Computed values

compound; symmetry; case; theory; remark; result
TaGa2 (010) surface; Cmcm; top layer Ta, then Ga; r2SCAN; -; workfunction 3.9 eV
Zn2Sn2AsP3; C2; (110) surface, ending in half a plane of Zn over As, from the bulk band edges; r2SCAN; -; electron affinity χ 3.8 eV
digallium trisulfide (0001) surface; R-3m; top layer S, then Ga, from the bulk band edges; HSE06; -; electron affinity χ 6.1 eV
FeS6F2; P-1; (011) surface, ending in S over S and F, from the bulk band edges; HSE06; -; electron affinity χ 3.3 eV
K4(H2P2O7)2·H2O; C2/c; Cl at the O position, Wyckoff 4e, x = 0, y = 0.5, z = 0.25; r²SCAN with HSE06 band edges; -; "(+1/-1) charge transition level above the VBM 4.15 eV; (+1/-1) charge transition level below the CBM 2.97 eV"
CoBO3; R-3c; interstitial Co, at the chemical potentials of the host's decomposition phases; r²SCAN with HSE06 band edges; further charges may be stable; "formation energy E_f of the defect with charge +3 for a Fermi level at the top of the valence band 1.82 eV; formation energy E_f of the defect with charge +2 for a Fermi level at the top of the valence band 2.37 eV; formation energy E_f of the defect with charge +1 for a Fermi level at the top of the valence band 4.15 eV; formation energy E_f of the defect with charge 0 for a Fermi level at the top of the valence band 6.01 eV; formation energy E_f of the defect with charge -1 for a Fermi level at the top of the valence band 9.44 eV"
carbon; Fd-3m; B-Sn pair (B_C–Sn_C); r2SCAN; -; "energy of the lowest-lying structure found with net charge -1 and pair distance 2.52 Å, referenced to the closest pair -1.31 eV; energy of the lowest-lying structure found with net charge -1 and pair distance 2.95 Å, referenced to the closest pair -1.33 eV; energy of the lowest-lying structure found with net charge -1 and pair distance 3.56 Å, referenced to the closest pair -1.16 eV"
CuMg(SeO4)2; P21/c; (011) surface, ending in O over O; r2SCAN; -; "average surface formation energy 0.57 J/m^2; empty surface state depth below E_C 0.51 eV; mean surface stress (f_xx + f_yy)/2 (tension positive) 0.8 N/m"